Calculated properties

1. Lu$_{6}$In$_{2}$O (space group Fm$\bar{3}$m), +2% biaxial strain in the (001) plane, other dimensions held: r²SCAN mean nearest-neighbour (NN) spacing 2.592 Å, shortest In–X distance (X in the first shell) 3.361 Å, maximum first-shell bond length around indium 3.394 Å
2. Cs2InBr5 (space group P4/mmm), on the lattice of Cs2InCl5: HSE06 mean nearest-neighbour (NN) spacing 2.910 Å, average distance from the Br site to its first coordination shell 2.636 Å
3. Re2MoTe6 (space group C2/m), on the lattice of Ta2MoTe6: r2SCAN+rVV10 mean nearest-neighbour (NN) spacing 2.662 Å, Re-site bond length averaged over the 8 nearest neighbours 2.859 Å
4. Ta$_{5}$Hf$_{2}$ (space group I4/mmm), on the lattice of Ta5Nb2: r²SCAN mean nearest-neighbour (NN) spacing 2.825 Å, Hf-site bond length averaged over the 8 nearest neighbours 2.959 Å
5. BaFeSeO6 (space group C2), spins 90° spiral: PBEsol mean nearest-neighbour (NN) spacing 1.925 Å
6. Sr$_{2}$Pt$_{3}$LiAs$_{4}$ (space group P$\bar{4}$m2), on the lattice of Sr2Pt3LiSb4: r²SCAN mean nearest-neighbour (NN) spacing 2.848 Å, average distance from the As site to its first coordination shell 2.702 Å
7. Y$_{4}$PAsSb$_{2}$ (space group P2/m), on the lattice of Sc4PAsSb2: r²SCAN mean nearest-neighbour (NN) spacing 2.775 Å, Y-site bond length averaged over the 6 nearest neighbours 2.824 Å
8. La$_{2}$Sc$_{4}$As$_{2}$S (space group Cm), -2.4% biaxial strain in the (001) plane, other dimensions held: r²SCAN mean nearest-neighbour (NN) spacing 2.693 Å, shortest Sc–X distance (X in the first shell) 2.522 Å, maximum first-shell bond length around scandium 2.994 Å
9. La$_{2}$CuO$_{4}$ (space group Cmce), +3% uniaxial strain along [010], other dimensions held: r²SCAN mean nearest-neighbour (NN) spacing 2.177 Å, shortest O–X distance (X in the first shell) 1.912 Å, maximum first-shell bond length around oxygen 2.744 Å
10. BaRhO$_{3}$ (space group P6$_{3}$/mmc): r²SCAN (remark: doubtful) mean nearest-neighbour (NN) spacing 2.180 Å, Rh-site bond length averaged over the 6 nearest neighbours 2.004 Å
11. In$_{2}$Ga$_{2}$SSe$_{3}$ (space group Pm), -3.6% biaxial strain in the (001) plane, other dimensions held: HSE06+D3 mean nearest-neighbour (NN) spacing 2.423 Å, shortest S–X distance (X in the first shell) 2.326 Å, maximum first-shell bond length around sulfur 2.523 Å
12. La6P2SbAs3 (space group Cm), on the lattice of Y6P2SbAs3: r²SCAN mean nearest-neighbour (NN) spacing 2.894 Å, La-site bond length averaged over the 6 nearest neighbours 2.922 Å